Simulation summary

r²SCAN+rVV10 run on AlN(10-10), bare before modification, with each of 1.1 N per nm² replaced by 3 Br, reaction N(surface) + 3 HBr(g) → 3 Br(surface) + NH3(g), 0.93 nm² surface cell (remark: not checked against measurements) finished: mean energy of reaction for building up this coverage from zero = -5.20 eV